Mo4SSeTe6 (Pm), +0.75% uniaxial strain along [010]
functional: HSE06@PBE
calculated smallest direct gap: 1.270 eV

Ni2Cu3Al2 (R3m), -3% biaxial strain in the (0001) plane
functional: PET-OMat-S (machine-learned potential)
elastic strain energy: 18.03 meV/atom
average of the two in-plane principal stresses (tension taken as positive): -8.279 GPa

ordered In0.5Ga0.5AlO3 (R3, rhombohedral)
functional: MACE-MPA-0 (machine-learned potential)
bulk modulus B0: 192 GPa

gallium selenide GaSe, 2D form
functional: PBE+D3
electron affinity: 3.75 eV

zinc phosphide Zn3P2 (Pn-3m, cubic), at 12 GPa
functional: PBE
length of lattice vector a: 5.473 Å
crystallographic density Dx: 5.230 g/cm^3
average nearest-neighbor distance: 2.370 Å
shortest P–neighbor distance in the first coordination shell: 2.370 Å
largest P–ligand distance in the first coordination shell: 2.370 Å
ΔV/V0: -11.73 %
measured: Zn3P2 (tetragonal, P42/nmc) at ambient pressure: density 4.55 g/cm³ (286 K)

S3Se3Sn2Ta (P3m1, trigonal), at 0.5 GPa
functional: rev-vdW-DF2
density of states within about 0.2 eV of the Fermi energy: 0.255 states/eV per atom

titanium oxide TiO2 (P42/mnm, tetragonal), lattice parameters set to SnO2 values
functional: GW (G0W0@PBE)
calculated smallest direct gap: 2.699 eV
measured: unstrained TiO2 (rutile, P42/mnm): smallest direct gap 3.2 eV

AsGa4NP2 (Amm2, orthorhombic), at 8 GPa
functional: PBEsol
density of states within about 0.2 eV of the Fermi energy: 0.087 states/eV per atom